Simulation summary

Formula & System & Theory & Remark & Result \\
\hline
clean Si(001)-(2×1) surface & band of the antisymmetric deformation of GeH3 bonded to Ge (2 modes per cell) at the reacting site after the step GeH4(g) → GeH3* + H* (at neighbouring atoms of two dimers in one row (bare Si and bare Ge)), lateral cell size 2.4 nm² & rev-vdW-DF2 & not checked against measurements; the product may have lower forms & out-of-plane IR intensity per cell 0.9 km/mol \\
hydroxylated ($\bar{1}$11) face of monoclinic-phase HfO$_{2}$ with singly coordinated OH at 2.3 nm⁻² and bridging OH at 2.3 nm⁻² & band of the umbrella of CH3 bonded to C (one mode per cell) at the reacting site after the step O-H* + ZnEt2 → O-ZnEt* + C2H6, lateral cell size 1.3 nm² & rev-vdW-DF2 & not checked against measurements; the product may have lower forms & out-of-plane IR intensity per cell 0.3 km/mol \\
low-cristobalite SiO$_{2}$(101) (NH$_{2}$ coverage: 4.9 nm⁻²) & band of the rock of NH2 bonded to Si (one mode per cell) at the reacting site before the step N-H* + SiMe3(NMe2) → N-SiMe3* + HNMe2, lateral cell size 1.6 nm² & DFT-PBEsol & not checked against measurements; one of several forms of this termination; rough, from few k-points & IR intensity per cell summed over both in-plane directions 180 km/mol \\
β-Si3N4(0001) with 6.0 NH2 and 6.0 NH per nm² & band of the C-H stretch of CH3 bonded to N (the lower in wavenumber of 2 such; 2 modes per cell) at the reacting site after the step N-H* + SiMe2(NMe2)2 → N-SiMe2(NMe2)* + HNMe2, 1.5 nm² cell & DFT-PBEsol & not checked against measurements; the product may have lower forms; rough, from few k-points & IR intensity per cell summed over both in-plane directions 71 km/mol \\
otherwise H-covered 4H-SiC(000-1) with bilayer steps & band of the antisymmetric Si-H stretch of SiH3 bonded to Si (one mode per cell) at the reacting site after the step SiH4(g) → SiH3* + H* (at an atom of a step's edge and the lower terrace's nearest (bare Si and bare C); with very narrow terraces), lateral cell size 2.6 nm² & rev-vdW-DF2 & not checked against measurements; the product may have lower forms & out-of-plane IR intensity per cell 0.0 km/mol \\
clean Si0.5Ge0.5(001)-2×1 & band of the rock of GeH3 bonded to Si (mixed with the motion of the slab's own bonds; 2 modes per cell) at the reacting site after the step GeH4(g) → GeH3* + H* (at the two atoms of one dimer (bare Si and bare Si)), 2.5 nm² cell & r²SCAN+rVV10 & not checked against measurements; this method's intensities are noisy on Si and Ge, and weak ones by twofold or more; the product may have lower forms & out-of-plane IR intensity per cell 0.7 km/mol \\
AlN(10$\bar{1}$0) with 1 ML NH$_{2}$ atop surface Al and 1 ML H atop surface N (one per site) & band of the N-H stretch of NH bonded to Al and Hf (one mode per cell) at the reacting site after the step N-H* + Hf(NEtMe)4 → N-Hf(NEtMe)3* + HNEtMe, lateral cell size 0.9 nm² & rev-vdW-DF2 & not checked against measurements; the product may have lower forms & out-of-plane IR intensity per cell 0.7 km/mol \\
clean Si0.25Ge0.75(001)-2×1 & band of the antisymmetric deformation of GeH3 bonded to Si (2 modes per cell) at the reacting site after the step GeH4(g) → GeH3* + H* (at the two atoms of one dimer (bare Si and bare Si)), lateral cell size 2.5 nm² & DFT-PBEsol & not checked against measurements; the product may have lower forms; rough, from few k-points & IR intensity per cell summed over both in-plane directions 100 km/mol \\
H-terminated Ge(110) (apart from the reaction site) & band of the Ge-Si stretch of SiH3 bonded to Ge (one mode per cell) at the reacting site after the step SiH4(g) → SiH3* + H* (at two bonded surface atoms (bare Ge and bare Ge)), lateral cell size 1.4 nm² & rev-vdW-DF2 & not checked against measurements; the product may have lower forms & out-of-plane IR intensity per cell 0.0 km/mol \\
hydroxyl-terminated α-Al$_{2}$O$_{3}$(0001) (15.3 μ-OH/nm²) & band of the O-H stretch of weakly hydrogen-bonded OH bonded to two Al (mixed with the O-H stretch of hydrogen-bonded OH bonded to two Al; one mode per cell) at the reacting site after the step O-H* + SiMe3Cl → O-SiMe3* + HCl, lateral cell size 1.4 nm² & DFT-PBEsol & not checked against measurements; the product may have lower forms & out-of-plane IR intensity per cell 59 km/mol \\
diamond C(111):H surface (one H per top-layer C) & band of the rock of CH3 bonded to Si (the lower in wavenumber of 2 such; 2 modes per cell) at the reacting site after the step C-H* + SiMe3(NMe2) → C-SiMe3* + HNMe2, lateral cell size 0.9 nm² & r²SCAN+rVV10 & not checked against measurements; the product may have lower forms & out-of-plane IR intensity per cell 0.0 km/mol \\
hydroxylated bixbyite In$_{2}$O$_{3}$(111) surface with 3.4 bridging OH/nm² & band of the bend of OH bonded to two In (one mode per cell) at the reacting site before the step O-H* + MoO2Cl2 → O-MoO2Cl* + HCl, lateral cell size 1.8 nm² & DFT-PBEsol & not checked against measurements; rough, from few k-points & IR intensity per cell summed over both in-plane directions 54 km/mol \\